At the r2SCAN-D4/SMD//B3LYP-D4 with no outer waters and a literature proton hydration energy level, [Sn(OH)2(H2O)4]2+ = [Sn(OH)3(H2O)3]+ + H+ (aqueous) (remark: the same calculation in ωB97M-V/SMD missed its lab check; the method's mean absolute error on like measurements is 4.0 log units) shows a pK_a at 25 °C of -5.8.

According to r2SCAN-D4/SMD//B3LYP-D4 with 12 explicit outer waters, [Ru(NH3)4(H2O)2]2+ = [Ru(NH3)4(OH)(H2O)]+ + H+ (aqueous) (remark: the same calculation in ωB97M-V/SMD missed its lab check; the method's mean absolute error on like measurements is 2.6 log units) has a pK_a at 25 °C of 6.0.

At the LC-ωPBE-D3(BJ)/SMD//B3LYP-D4 with no outer waters and a literature proton hydration energy level, the aqueous equilibrium [Si(C4H5O6)(OH)3] ⇌ [Si(C4H4O6)(OH)3]⁻ + H⁺ (ligand, in any protonation state: L-tartrate) (remark: the same calculation in ωB97M-V/SMD missed its lab check; the method's mean absolute error on like measurements is 4.1 log units) shows a pK_a at 25 °C of 1.7.

At the PBE0-D3(BJ)/SMD//B3LYP-D4 with no outer waters and a literature proton hydration energy level, the aqueous equilibrium [Bi(C3H4N2)(H2O)7]³⁺ ⇌ [Bi(C3H4N2)(OH)(H2O)5]²⁺ + H2O + H⁺ (ligand, in any protonation state: imidazole) (remark: the same calculation in ωB97M-V/SMD missed its lab check; the method's mean absolute error on like measurements is 4.1 log units) shows a pK_a at 25 °C of 0.7.